First-principles data

We ran WC on tetragonal ZnMgSi₂N₄ (I4̄) (remark: doubtful: it includes the strain energy of another functional's geometry) and found that its formation enthalpy is -1.04 eV per atom.

We ran HSE06+D3(BJ) on orthorhombic TeSeO₄ (Pmc2₁) and found that its formation enthalpy is -0.80 eV per atom.